First-principles data

freestanding (0001)-oriented film of wurtzite GaN (P63mc, 7 cation layers thick), 2×2 cell, 3 OH⁻ on the positive face and 3 H⁺ on the negative face, 1 In substituting Ga per 35 Å² cell, dopants in the outermost cation layer of the positive face by r2SCAN on r2SCAN+rVV10 geometries (remark: not checked against measurements) -> solution energy (taking up wurtzite InN and giving off wurtzite GaN) -0.813 eV per In